Calculated properties

Calculations on tetragonal dihafnium nitride (space group P4₂/mnm) (under biaxial strain of +2.4% in the (001) plane) with SevenNet-l3i5 (machine-learned potential) yield a lowest Γ-point phonon frequency excluding acoustic modes (imaginary reported as negative) of 30.55 cm^-1.

Calculations on tetragonal Cu₃Al (space group P4/mmm) (-4.5% [001] uniaxial strain) with DFT-PBEsol yield a lowest Γ-point phonon frequency excluding acoustic modes (imaginary reported as negative) of 143.7 cm^-1.

With DFT-PBE, we obtain for rhombohedral GaAlO₃ (space group R32) (P = 7.5 GPa) a lowest Γ-point phonon frequency excluding acoustic modes (imaginary reported as negative) of 191.5 cm^-1.

With SevenNet-0 (machine-learned potential), we obtain for rhombohedral MnGe₃SSe₃ (space group R3m) (remark: doubtful: it relaxed to a cell whose proportions differ from the given one's by over 8%) a lowest Γ-point phonon frequency excluding acoustic modes (imaginary reported as negative) of 15.17 cm^-1.

Calculations on trigonal CdZn₂S₂Se (space group P3m1) (fixed MgZn₂S₂Se cell) with DFT-PBEsol yield a lowest Γ-point phonon frequency excluding acoustic modes (imaginary reported as negative) of 41.34 cm^-1, an average high-frequency dielectric constant of 6.620 and a n_avg (long-wavelength limit, mean over directions) of 2.573.

Calculations on rhombohedral SbScSe₂Te (space group R3m) with SevenNet-l3i5+D3(BJ) (machine-learned potential) yield a lowest Γ-point phonon frequency excluding acoustic modes (imaginary reported as negative) of 46.38 cm^-1.

With PET-MAD-S 1.6 (machine-learned potential), we obtain for TiMo3CN3 (space group P3m1) a lowest Γ-point phonon frequency excluding acoustic modes (imaginary reported as negative) of 113.4 cm^-1.

With PET-MAD-S 1.6 (machine-learned potential), we obtain for monoclinic ordered Hf₀.₅Ti₀.₅Se₂ (space group Pc) a lowest Γ-point phonon frequency excluding acoustic modes (imaginary reported as negative) of 63.93 cm^-1.